DFT results

rock salt AlN with Ga on 16.7% of the cation sites and Gd on 16.7% of the cation sites, stress-free, one quasi-random Al32Ga8Gd8N48 cell
functional: r²SCAN
remark: the same calculation in r2SCAN+rVV10 missed its lab check
energy relative to the wurtzite-type (B4) structure: 490.4 meV per formula unit

B1-phase GaN with Li occupying 8.33% and Ta occupying 8.33% of cation sites, 0 GPa, Ga₄₀Li₄Ta₄N₄₈ quasirandom supercell, single configuration
functional: LDA
remark: the same calculation in r2SCAN+rVV10 missed its lab check
energy relative to the wurtzite-type (B4) structure: 511.6 meV per formula unit

layered hexagonal GaN alloyed with Ca and Sn (8.33% and 8.33% of the cation sublattice, respectively), flat layers imposed, 0 GPa, Ga₄₀Ca₄Sn₄N₄₈ quasirandom supercell, single configuration
functional: HSE06 on r2SCAN+rVV10 geometries
remark: not checked against measurements
energy relative to the wurtzite-type (B4) structure: 396.5 meV per formula unit

rock salt AlN with Sb on 8.33% of the cation sites, stress-free, one quasi-random Al44Sb4N48 cell
functional: r²SCAN
remark: the same calculation in r2SCAN+rVV10 missed its lab check
energy relative to the wurtzite-type (B4) structure: 484.1 meV per formula unit

rocksalt-structured Zn₀.₆₇Mg₀.₃₃O with substitutional Si (4.17% of cation sites) and charge-compensating cation vacancies (4.17% of cation sites), 0 GPa, Zn₂₈Mg₁₆Si₂O₄₈ quasirandom supercell, single configuration
functional: r2SCAN+rVV10
remark: this method missed its lab check
energy relative to the wurtzite-type (B4) structure: -17.5 meV per formula unit

layered hexagonal (held flat) AlN with Be on 8.33% of the cation sites and Ge on 8.33% of the cation sites, stress-free, one quasi-random Al40Be4Ge4N48 cell
functional: r²SCAN
remark: not checked against measurements
energy relative to the wurtzite-type (B4) structure: 266.3 meV per formula unit

ZB AlN containing 4.17% lithium and 4.17% phosphorus (cation basis), 0 GPa, Al₄₄Li₂P₂N₄₈ quasirandom supercell, single configuration
functional: LDA
remark: not checked against measurements
energy relative to the wurtzite-type (B4) structure: 72.5 meV per formula unit

ZB GaN containing 25% magnesium and 25% tin (cation basis), 0 GPa, Ga₂₄Mg₁₂Sn₁₂N₄₈ quasirandom supercell, single configuration
functional: r²SCAN
remark: not checked against measurements
energy relative to the wurtzite-type (B4) structure: 19.2 meV per formula unit